Calculated properties

At the DFT (r2SCAN) level, PbInTlCaBr₆ (space group R3) shows a mean electron effective mass of 1.16 electron masses. According to PBEsol+D3(BJ), Mg5Zn7Ge6O24 (space group P1) has a mean electron effective mass of 0.33 electron masses. At the HSE12 level, the magnesium mercury sulfide MgHg₃S₄ (space group P4̄3m) shows a mean electron effective mass of 0.14 electron masses. At the DFT (LDA) level, the sodium iridium sulfide NaIrS₂ (space group P3̄m1) shows a mean electron effective mass of 0.36 electron masses. According to HISS, HgCsBrI₂ (space group P2₁/m) has a mean electron effective mass of 0.50 electron masses. According to DFT (r2SCAN), W4Te5S3 (space group Cm) (remark: doubtful) has a mean electron effective mass of 0.57 electron masses. At the mBEEF level, the indium gallium aluminum antimonide InGaAl₃Sb₅ (space group Imm2) shows a mean electron effective mass of 0.08 electron masses. According to DFT (r2SCAN), BiYC₃N₆ (space group R3c) has a mean electron effective mass of 1.01 electron masses. At the optB88-vdW level, Cu2HfSe2S (space group P21/m) shows a mean electron effective mass of 0.50 electron masses. At the r2SCAN+D3(BJ)-ATM+SOC level, LaHCl₂ (space group R3m) shows a mean electron effective mass of 3.57 electron masses. According to hybrid DFT (HSE06), a two-dimensional crystal of germanium monoxide (space group Pca2₁) (1 layer) has a mean electron effective mass of 0.90 electron masses. According to DFT (PBEsol), Cu₂SiSeTe₂ (space group Cmc2₁) (remark: doubtful: the gap is so narrow that the bands may be inverted) has a mean electron effective mass of 0.39 electron masses. At the DFT (r2SCAN) level, Al₂Se₂S (space group P1) shows a mean electron effective mass of 0.39 electron masses. At the hybrid DFT (HSE06) level, Zn₃CdSe₃Te (space group R3m) shows a mean electron effective mass of 0.12 electron masses. At the HSE06+D3 level, a two-dimensional crystal of boron monoselenide (space group R3m) (4 layers) shows a mean electron effective mass of 0.29 electron masses. According to DFT (PBEsol), cadmium silicon phosphide (space group I4̄2d) has a mean electron effective mass of 0.34 electron masses. At the DFT (LDA) level, Sn₂Ge₃SeTe₄ (space group R3m) shows a mean electron effective mass of 0.38 electron masses. At the r2SCAN+rVV10 level, the sodium chromium selenide NaCrSe₂ (space group R3m) shows a mean electron effective mass of 0.41 electron masses. According to hybrid DFT (HSE06), In₂ZnSe₃S (space group Cm) has a mean electron effective mass of 0.16 electron masses. According to TASK, InGaSeTe (space group P3m1) has a mean electron effective mass of 0.19 electron masses. At the DFT (r2SCAN) level, YSc2N3 (space group P21/m) (remark: doubtful) shows a mean electron effective mass of 0.23 electron masses. At the BEEF-vdW level, Ag₄Sr₂Te₃S (space group Amm2) shows a mean electron effective mass of 0.12 electron masses. At the DFT (r2SCAN) level, La₄Mg₄N₄SO₃ (space group Cm) shows a mean electron effective mass of 0.45 electron masses. At the MS1 level, a two-dimensional crystal of Y₂CI₂ (space group P3̄m1) (1 layer) shows a mean electron effective mass of 0.34 electron masses.